Within DFT-PBEsol, a substitutional Si impurity at the Co site (SiCo) in CsCl-type TiCo (1 in 16) (remark: doubtful) is found to have a substitution energy of -0.32 eV.
A substitutional Hf impurity at the Sc site (HfSc) in monoclinic wolframite ScNbO4 (1 in 4) was studied in DFT-PBEsol, where its substitution energy equals 1.18 eV.
Sb substituting for Sn (site 2 of 4) in TaSn4S6Se4 (space group P3m1) (1 in 12) was studied in MACE-MPA-0 (machine-learned potential) (remark: doubtful: it includes the strain energy of another functional's geometry), where its substitution energy equals 0.85 eV.
Zn substituting for In (site 2 of 4) in AuInSn (space group Cm) (1 in 12) was studied in PET-OMAD-S (machine-learned potential), where its substitution energy equals 0.24 eV.
Within DFT-PBEsol, a substitutional Sn impurity at the Ga site (SnGa) in CuCd2GaS4 (space group No. 8) (1 in 4) is found to have a substitution energy of 1.13 eV.
A substitutional Sb impurity at the Zr site (SbZr) in Pb3Zr2TiO9 (space group No. 38) (1 in 4) was studied in DFT-PBEsol, where its substitution energy equals 7.09 eV.
Within DFT (LDA), a substitutional Cd impurity at the Mg site (CdMg) in Mg3RhPd2Ga3 (space group No. 189) (1 in 9) (remark: doubtful: it includes the strain energy of another functional's geometry) is found to have a substitution energy of 0.70 eV.
Within DFT-PBEsol, a substitutional Ge impurity at the P site (GeP) in Ag2CuPSe4 (space group No. 82) (1 in 5) is found to have a substitution energy of -0.55 eV.
Within rVV10, a substitutional F impurity at the O site (FO) (site 1 of 4) in CdSn3O4 (space group No. 11) (1 in 16) is found to have a substitution energy of -1.26 eV.
Os substituting for Ru in YRu4P2 (space group P42/mnm) (1 in 16) was studied in DFT (LDA) (remark: doubtful: it includes the strain energy of another functional's geometry), where its substitution energy equals 0.37 eV.
A substitutional C impurity at the P site (CP) (site 3 of 5) in ordered NbAs0.125P0.875 (space group No. 38) (1 in 14) was studied in DFT-HSE06, where its substitution energy equals 2.76 eV.
A substitutional Pb impurity at the Ga site (PbGa) (site 1 of 3) in Mg2PdGa8 (space group No. 65) (1 in 24) was studied in optB88-vdW (remark: doubtful: it includes the strain energy of another functional's geometry), where its substitution energy equals 0.37 eV.
A substitutional Ge impurity at the N site (GeN) (site 3 of 3) in Y2C3N6 (space group No. 12) (1 in 18) was studied in SOGGA (remark: doubtful: it includes the strain energy of another functional's geometry), where its substitution energy equals 5.77 eV.
Within PET-OMat-S (machine-learned potential), a substitutional Cd impurity at the Ca site (CdCa) in Ca6Ag16N (space group No. 229) (1 in 12) is found to have a substitution energy of 1.18 eV.
A substitutional Bi impurity at the Pd site (BiPd) in cubic PdSe2 (1 in 8) was studied in DFT-PBEsol, where its substitution energy equals 1.04 eV.
A substitutional Hf impurity at the Y site (HfY) in MgYAg6 (space group No. 12) (1 in 4) was studied in r2SCAN+SOC (remark: doubtful: it includes the strain energy of another functional's geometry), where its substitution energy equals 0.99 eV.